## anatase-type zirconia, (1 0 0) slab, 8.1 Å film
MACE-MPA-0 (machine-learned potential) results
surface energy σ: 0.76 J/m^2
experimental value: ZrO2 (phase not stated): mean surface energy 0.6 J/m²

## MnP-type nickel germanide, (0 1 0) slab, 5.2 Å film
r2SCAN meta-GGA results
remark: doubtful: it includes the strain energy of another functional's geometry
surface energy σ: 1.52 J/m^2